DFT results

Cu7Rh in Fm-3m ((001) biaxial strain, ε = +1%) was studied in hybrid DFT (HSE06), where its average DOS within approximately ±0.2 eV of the Fermi level equals 0.309 states/eV per atom, its strain energy equals 0.713 meV atom⁻¹ and its average of the two in-plane principal stresses (tension taken as positive) equals 1.028 GPa.

1T-NbS2 (under 1.5 GPa pressure) was studied in r2SCAN+D3(BJ), where its ΔV/V0 equals -3.240 %.

Within PET-OMat-S (machine-learned potential), ordered PdNiSi0.75Ge0.25 in I4mm is found to have a softest optical mode frequency at q = 0 (negative if unstable) of 89.06 1/cm.

When Bi2O3 (phase not stated) is measured, the band gap is 2.8 eV (n-type). Within hybrid DFT (HSE06), Bi2O3 in P31c ((0001) biaxial strain, ε = -1.2%) is found to have a calculated band gap of 2.43 eV.

Co7Nb2 in C2/m (under 15 GPa pressure) was studied in DFT (r2SCAN) (remark: doubtful), where its average DOS within approximately ±0.2 eV of the Fermi level equals 0.954 states/eV per atom, its spin polarization near the Fermi level equals -39.75 % and its maximum local spin moment equals 1.665 μ_B.

Al7P2Bi3Sb2 in Cm was studied in DFT (r2SCAN), where its conduction-band effective mass equals 0.14 m_e.

Hg3SnS4 in Pm-3m was studied in PET-MAD-S 1.6 (machine-learned potential), where its heat of formation equals -0.20 eV per atom.

Ni2YSb in P63/mmc was studied in PET-OMat-S (machine-learned potential), where its mean atomic volume equals 17.7 Å³/atom.